DFT results

ordered HfS0.5Se1.5 [#164], P-3m1-type order, 12% pairs of dissimilar atoms by MACE-MPA-0+D3(BJ) (machine-learned potential) → relative energy taking the P-3m1 atomic ordering with 25% unlike-species pairs as zero -4.070 meV/atom
ordered Ta0.5Nb0.5N [#164], P-3m1-type order, 12% pairs of dissimilar atoms by DFT-PBE (remark: doubtful: it includes the strain energy of another functional's geometry) → relative energy taking the P-3m1 atomic ordering with 25% unlike-species pairs as zero 1.455 meV/atom
ordered PtS0.5Se1.5 [#156] by DFT (LDA) (remark: doubtful: it includes the strain energy of another functional's geometry) → relative energy taking the P-3m1 atomic ordering with 25% unlike-species pairs as zero -1.294 meV/atom